Q: What does GGA-PBE give for the Bi(Sn) defect in HfSnO₄ (Cmmm, no. 65) (+1.6% biaxial strain in the (100) plane ({110} in the parent tetragonal cell), 1/4 doping)?
A: The substitution energy is 2.32 eV.

Q: What does GGA-PBEsol give for the P(Si) defect (site 1 of 3) in Ge₇Si₃ (Cm, no. 8) (1 out of 9)?
A: The substitution energy is 0.52 eV.

Task: estimate the GGA-PBE result for the Mg(Na) defect in NaLiNb₂O₆ (R3, no. 146) (1 out of 4).
Answer: substitution energy -0.24 eV

Q: What does GGA-PBEsol give for Cr substituting for Rh in MgRh2O4 (I41/amd) (1 in 8)?
A: The substitution energy is -3.28 eV.

Task: estimate the DFT-LDA result for Mn substituting for Si in Ge4Si (I-4m2) (1 in 6) (remark: doubtful: it includes the strain energy of another functional's geometry).
Answer: substitution energy 2.52 eV

Q: What does PET-OMat-S (machine-learned potential) give for the Zn(Al) defect (site 1 of 5) in Ga₂Al₅As₅Sb₂ (Cm, no. 8) (1 out of 15)?
A: The substitution energy is 0.44 eV.

Task: estimate the PBE+D3 result for the Ge(Al) defect in In₂AlAs₂Sb (P3m1, no. 156) (1 out of 4) (remark: doubtful: it includes the strain energy of another functional's geometry).
Answer: substitution energy 1.05 eV

Task: estimate the PET-OMat-S (machine-learned potential) result for the Ga(Al) defect in FeSi-type PtAl (1 out of 16).
Answer: substitution energy 0.86 eV

Q: What does r²SCAN give for the In(Sn) defect in SnSi₃O₈ (Immm, no. 71) (1 out of 4)?
A: The substitution energy is 2.54 eV.

Task: estimate the GGA-PBEsol result for the Sb(Te) defect (site 3 of 5) in Mg₂BeCd₂Te₅ (Cm, no. 8) (1 out of 15) (remark: doubtful: it includes the strain energy of another functional's geometry).
Answer: substitution energy 2.05 eV

Q: What does GGA-PBEsol give for the Cu(Mg) defect (8-fold site) in Li₄Mg₃Cd (R-3m, no. 166) (1 out of 12) (remark: doubtful: it includes the strain energy of another functional's geometry)?
A: The substitution energy is 0.60 eV.

Task: estimate the DFT-LDA result for As substituting for Si in Si (Ia-3) (1 in 32) (remark: doubtful: it includes the strain energy of another functional's geometry).
Answer: substitution energy 0.22 eV